Sr₃Ca₁₂Mg (No. 123) by r²SCAN -> ρλ along the worst axis 27.4 ×10⁻¹⁶ Ω m²
Zr₂Rh₂Ge (No. 15) by r²SCAN -> ρλ along the worst axis 30.4 ×10⁻¹⁶ Ω m²